Computed values

formula  space group  system  theory  remark  theoretical Eg (direct) [eV]
TiSnPtSe6  P3m1, no. 156  uniaxially strained by +2% along [1-100]  HSE06+D3(BJ)  doubtful  0.489